{"compound": "4H-SiC", "space_group": "P63mc", "system": "P on C's site next to Ti on Si's site, 4H polytype, charge +1, on the C site with 4 Si at 1.89 Å and the Si site with 4 C at 1.88 to 1.89 Å, atom: Ti with 4 C at 1.98 to 2.31 Å, 1 P at 2.39 Å and 3 Si at 2.64 Å, part of the defect", "method": "HSE06 ΔSCF on r²SCAN geometries", "remark": "such values missed their lab check, which had only other elements", "Ti 2p core-level binding energy shift relative to substitutional Ti on the Si site in charge state 0 [eV]": 0.05}
{"compound": "non-crystalline Al₂O₃ confined between the (001) faces of two TiN electrodes", "system": "Ti atom (bonded to 1 H at 1.92 Å and 5 N at 2.04 to 2.16 Å; bonded to the added H; 1.9 Å into the electrode from the electrode's outer plane) at interstitial H (3.6 Å into the electrode from the electrode's outer plane) in a stack", "method": "r²SCAN ΔSCF", "remark": "atoms' shifts narrowly missed their lab check; one small model of the interface; the stack has a lower, rebuilt form", "defect-induced shift in the Ti 2p binding energy of the same atom [eV]": -0.20}
{"compound": "rutile titanium(IV) oxide", "space_group": "P4₂/mnm", "system": "vacancy-hydrogen pair (V_O–Hᵢ), charge +1, atom: Ti with 5 O at 1.87 to 1.94 Å and 1 H at 2.11 Å, 2.1 Å from the defect", "method": "PBEsol ΔSCF on r²SCAN geometries", "remark": "such values missed their lab check, which had only other elements; the H fills the vacancy", "Ti 2p XPS chemical shift relative to the defect-free host [eV]": -0.22}